DFT results

Formula & Symmetry & System & Theory & Result \\
\hline
Mg₂O₃Zn & - & (10-10) film, about 10 Å thick ({211} on the underlying cubic axes), with Cu for the outermost Mg & PBEsol & ⟨d_NN⟩ 1.996 Å; thickness between the outermost atoms 9.282 Å; distance from a substituted site to the nearest host atom in the film 1.881 Å \\
CdZnSSe & Pmm2 & Ag substituting for Cd, 1 in 8 & PET-OMat-S (machine-learned potential) & substitutional energy 1.31 eV \\
TiSi & Fm-3m & (110) surface, 8.9 Å film & PET-OMAD-S (machine-learned potential) & γ_surf 2.09 J m⁻² \\
W2ReO9 & P-3m1 & Ta substituting for W, 25% Ta & PBE & electronic density of states near the Fermi level (within about 0.4 eV) 0.111 states/eV per atom \\